At the r2SCAN+rVV10 level, Al0.65Si0.16Hf0.1Zr0.09O1.675 glass (remark: a learned potential made the glass; this method failed its lab check; its conductivities tend to be low) shows a harmonic Allen-Feldman heat conductivity at 300 K of 1.09 W/(m·K) and a Dth at 300 K of 0.460 mm²/s.
According to r2SCAN+rVV10, Sn0.69Zn0.25Ga0.06O1.72 glass (remark: a learned potential made the glass; this method failed its lab check; its conductivities tend to be low) has a harmonic Allen-Feldman heat conductivity at 300 K of 0.827 W/(m·K) and a Dth at 300 K of 0.323 mm²/s.
At the r2SCAN+rVV10 level, Hf0.31Ti0.27Zr0.27Y0.15O1.925 glass (remark: a learned potential made the glass; this method failed its lab check; its conductivities tend to be low) shows a harmonic Allen-Feldman heat conductivity at 300 K of 0.950 W/(m·K) and a Dth at 300 K of 0.370 mm²/s.
According to r2SCAN+rVV10, amorphous Hf82Sc18 oxide (remark: a learned potential made the glass; this method failed its lab check; its conductivities tend to be low) has a harmonic Allen-Feldman heat conductivity at 300 K of 0.840 W/(m·K) and a Dth at 300 K of 0.334 mm²/s.
According to r2SCAN+rVV10, silicon calcium oxynitride glass (Ca/(Si+Ca) = 0.08, N/(N+O) = 0.76) (remark: a learned potential made the glass; this method failed its lab check; its conductivities tend to be low) has a harmonic Allen-Feldman heat conductivity at 300 K of 1.22 W/(m·K) and a Dth at 300 K of 0.595 mm²/s.
According to r2SCAN+rVV10, amorphous Hf37Al33Sc30 oxide (remark: a learned potential made the glass; this method failed its lab check; its conductivities tend to be low) has a harmonic Allen-Feldman heat conductivity at 300 K of 0.949 W/(m·K) and a Dth at 300 K of 0.376 mm²/s.
At the r2SCAN+rVV10 level, Hf0.31Zr0.29La0.21Ti0.19O1.895 glass (remark: a learned potential made the glass; this method failed its lab check; its conductivities tend to be low) shows a harmonic Allen-Feldman heat conductivity at 300 K of 0.848 W/(m·K) and a Dth at 300 K of 0.347 mm²/s.
At the r2SCAN+rVV10 level, amorphous Ge16Te50S34 (remark: a learned potential made the glass; the alloy has partly unmixed; this method failed its lab check; its conductivities tend to be low) shows a harmonic Allen-Feldman heat conductivity at 300 K of 0.132 W/(m·K) and a Dth at 300 K of 0.110 mm²/s.
According to r2SCAN+rVV10, Ge0.31Te0.17Se0.52 glass (remark: a learned potential made the glass; this method failed its lab check; its conductivities tend to be low) has a harmonic Allen-Feldman heat conductivity at 300 K of 0.139 W/(m·K) and a Dth at 300 K of 0.112 mm²/s.
According to r2SCAN+rVV10, Sr0.39Ta0.31Zr0.3O1.765 glass (remark: a learned potential made the glass; this method failed its lab check; its conductivities tend to be low) has a harmonic Allen-Feldman heat conductivity at 300 K of 0.660 W/(m·K) and a Dth at 300 K of 0.305 mm²/s.
According to r2SCAN+rVV10, Zr0.43Ta0.37Hf0.13Si0.07O2.185 glass (remark: a learned potential made the glass; this method failed its lab check; its conductivities tend to be low) has a harmonic Allen-Feldman heat conductivity at 300 K of 0.805 W/(m·K) and a Dth at 300 K of 0.343 mm²/s.
At the r2SCAN+rVV10 level, amorphous As50Te40Se10 (remark: a learned potential made the glass; this method failed its lab check; its conductivities tend to be low) shows a harmonic Allen-Feldman heat conductivity at 300 K of 0.138 W/(m·K) and a Dth at 300 K of 0.106 mm²/s.
At the r2SCAN+rVV10 level, Ge0.47As0.08Se0.45 glass (remark: a learned potential made the glass; this method failed its lab check; its conductivities tend to be low) shows a harmonic Allen-Feldman heat conductivity at 300 K of 0.211 W/(m·K) and a Dth at 300 K of 0.141 mm²/s.
At the r2SCAN+rVV10 level, amorphous Si36Ge8Se56 (remark: a learned potential made the glass; this method failed its lab check; its conductivities tend to be low) shows a harmonic Allen-Feldman heat conductivity at 300 K of 0.175 W/(m·K) and a Dth at 300 K of 0.138 mm²/s.
At the r2SCAN+rVV10 level, Ge0.15Te0.4Se0.45 glass (remark: a learned potential made the glass; this method failed its lab check; its conductivities tend to be low) shows a harmonic Allen-Feldman heat conductivity at 300 K of 0.128 W/(m·K) and a Dth at 300 K of 0.106 mm²/s.
According to r2SCAN+rVV10, Si0.56La0.3Mg0.08K0.06O1.68 glass (remark: a learned potential made the glass; this method failed its lab check; its conductivities tend to be low) has a harmonic Allen-Feldman heat conductivity at 300 K of 0.629 W/(m·K) and a Dth at 300 K of 0.322 mm²/s.
According to r2SCAN+rVV10, amorphous Zr36Ta30Ge22Te12 oxide (remark: a learned potential made the glass; this method failed its lab check; its conductivities tend to be low) has a harmonic Allen-Feldman heat conductivity at 300 K of 0.707 W/(m·K) and a Dth at 300 K of 0.316 mm²/s.
According to r2SCAN+rVV10, Zr0.72Si0.28O2 glass (remark: a learned potential made the glass; this method failed its lab check; its conductivities tend to be low) has a harmonic Allen-Feldman heat conductivity at 300 K of 0.885 W/(m·K) and a Dth at 300 K of 0.384 mm²/s.
According to r2SCAN+rVV10, aluminum hafnium oxynitride glass (Hf/(Al+Hf) = 0.45, N/(N+O) = 0.42) (remark: a learned potential made the glass; this method failed its lab check; its conductivities tend to be low) has a harmonic Allen-Feldman heat conductivity at 300 K of 0.830 W/(m·K) and a Dth at 300 K of 0.343 mm²/s.
At the r2SCAN+rVV10 level, amorphous Hf94Ti6 oxide (remark: a learned potential made the glass; this method failed its lab check; its conductivities tend to be low) shows a harmonic Allen-Feldman heat conductivity at 300 K of 0.842 W/(m·K) and a Dth at 300 K of 0.332 mm²/s.
At the r2SCAN+rVV10 level, amorphous Zr77Al12Ti11 oxide (remark: a learned potential made the glass; this method failed its lab check; its conductivities tend to be low) shows a harmonic Allen-Feldman heat conductivity at 300 K of 1.05 W/(m·K) and a Dth at 300 K of 0.418 mm²/s.
According to r2SCAN+rVV10, an amorphous solid of 10.0% As, 30.0% Cu, 6.0% Se, 54.0% Te by atoms (remark: a learned potential made the glass; this method failed its lab check; its conductivities tend to be low) has a harmonic Allen-Feldman heat conductivity at 300 K of 0.196 W/(m·K) and a Dth at 300 K of 0.128 mm²/s.
According to r2SCAN+rVV10, In0.13Ge0.1Te0.16Se0.61 glass (remark: a learned potential made the glass; this method failed its lab check; its conductivities tend to be low) has a harmonic Allen-Feldman heat conductivity at 300 K of 0.144 W/(m·K) and a Dth at 300 K of 0.111 mm²/s.
According to r2SCAN+rVV10, Ta0.5La0.3Nb0.11Ti0.09O2.155 glass (remark: a learned potential made the glass; this method failed its lab check; its conductivities tend to be low) has a harmonic Allen-Feldman heat conductivity at 300 K of 0.689 W/(m·K) and a Dth at 300 K of 0.310 mm²/s.
According to r2SCAN+rVV10, amorphous SnO2 (remark: a learned potential made the glass; this method failed its lab check; its conductivities tend to be low) has a harmonic Allen-Feldman heat conductivity at 300 K of 0.780 W/(m·K) and a Dth at 300 K of 0.325 mm²/s.
At the r2SCAN+rVV10 level, Hf0.6Al0.4O1.8 glass (remark: a learned potential made the glass; this method failed its lab check; its conductivities tend to be low) shows a harmonic Allen-Feldman heat conductivity at 300 K of 0.894 W/(m·K) and a Dth at 300 K of 0.349 mm²/s.
According to r2SCAN+rVV10, Ag0.07Sb0.35Se0.58 glass (remark: a learned potential made the glass; this method failed its lab check; its conductivities tend to be low) has a harmonic Allen-Feldman heat conductivity at 300 K of 0.185 W/(m·K) and a Dth at 300 K of 0.134 mm²/s.
According to r2SCAN+rVV10, amorphous In78Al13Mg9 oxide (remark: a learned potential made the glass; this method failed its lab check; its conductivities tend to be low) has a harmonic Allen-Feldman heat conductivity at 300 K of 0.756 W/(m·K) and a Dth at 300 K of 0.306 mm²/s.
According to r2SCAN+rVV10, amorphous Si31Se64Te5 (remark: a learned potential made the glass; this method failed its lab check; its conductivities tend to be low) has a harmonic Allen-Feldman heat conductivity at 300 K of 0.148 W/(m·K) and a Dth at 300 K of 0.129 mm²/s.
At the r2SCAN+rVV10 level, Ge0.23Sb0.29Se0.24S0.24 glass (remark: a learned potential made the glass; this method failed its lab check; its conductivities tend to be low) shows a harmonic Allen-Feldman heat conductivity at 300 K of 0.164 W/(m·K) and a Dth at 300 K of 0.120 mm²/s.
At the r2SCAN+rVV10 level, amorphous Sn49In31Al20 oxide (remark: a learned potential made the glass; this method failed its lab check; its conductivities tend to be low) shows a harmonic Allen-Feldman heat conductivity at 300 K of 0.787 W/(m·K) and a Dth at 300 K of 0.320 mm²/s.
According to r2SCAN+rVV10, Ge0.3As0.32Te0.38 glass (remark: a learned potential made the glass; this method failed its lab check; its conductivities tend to be low) has a harmonic Allen-Feldman heat conductivity at 300 K of 0.157 W/(m·K) and a Dth at 300 K of 0.117 mm²/s.